First-principles data

LDA predicts that a neutral Cl vacancy in NaSnF2Cl [P2_1/m] (pure-element reservoirs, 30-atom supercell) (remark: doubtful: it includes the strain energy of another functional's geometry) has a defect formation energy of 3.7 eV.

MACE-MPA-0 (machine-learned potential) gives neutral interstitial C in LaSc2NO2 [P-3m1] (pure-element reservoirs, 54-atom supercell) a defect formation energy of 3.2 eV.